Q: What does DFT (PBEsol) give for Ga3Co2Fe (P4/mmm, tetragonal) (+3% biaxial strain in the (001) plane, other dimensions held)?
A: The mean distance to the nearest neighbour is 2.503 Å, the shortest distance from Fe to its first shell of neighbours is 2.501 Å and the longest distance from Fe to its first shell of neighbours is 2.501 Å.

Task: estimate the r2SCAN meta-GGA result for MnIrPt6 (I4/mmm) (remark: doubtful: it includes the strain energy of another functional's geometry).
Answer: energy of formation -0.24 eV/atom

Task: estimate the DFT (PBEsol) result for Mn3CrW2 (R-3m, rhombohedral).
Answer: density of states within about 0.2 eV of the Fermi level 1.397 states/eV per atom, spin polarisation near the Fermi level -3.75 % and largest spin moment on one atom 0.154 μB

Q: What does PET-OMAD-S (machine-learned potential) give for WTi3C2N2 (R-3m, rhombohedral)?
A: The elastic constant C44 is 197.2 GPa, the Poisson's ratio (Hill average) is 0.247, the longitudinal speed of sound in a polycrystal is 7.781 km/s, the transverse speed of sound in a polycrystal is 4.508 km/s and the elastic Debye temperature is 699.3 K.

Q: What does DFT (PBEsol) give for HfAg2Rb2Se4 (C222, orthorhombic)?
A: The onset of strong absorption (10 per μm) is 2.739 eV, the reflectance at 589 nm is 23.16 %, the refractive index at 589 nm is 2.851, the extinction coefficient at 589 nm is 0.110, the refractive index at 193 nm is 1.986 and the extinction coefficient at 193 nm is 1.461.

Q: What does HSE06 hybrid DFT give for ZrHfBa2F12 (C222, orthorhombic)?
A: The energy of formation is -4.06 eV/atom.

Q: What does DFT-LDA give for ordered Ga0.5Al0.5Sb (P3m1, trigonal)?
A: The mean electron mass is 0.08 m_e.

Task: estimate the HISS result for MoW2SiC4 (P3m1, trigonal) (-3% biaxial strain in the (0001) plane, other dimensions held).
Answer: computed band gap 0.00 eV

Q: What does DFT-LDA give for In2Cu3Pd2 (C2/m, monoclinic)?
A: The density of states within about 0.2 eV of the Fermi level is 0.296 states/eV per atom.

Q: What does DFT (PBEsol) give for Hg4ZnSe2Te3 (I-4m2, tetragonal)?
A: The energy of formation is -0.21 eV/atom.

Task: estimate the GAM result for CuCo2NbTi (Ama2, orthorhombic).
Answer: energy of formation 0.11 eV/atom

Q: What does PBE+U give for V3LiNaO7 (Fmmm, orthorhombic)?
A: The volume is 11.1 Å³/atom.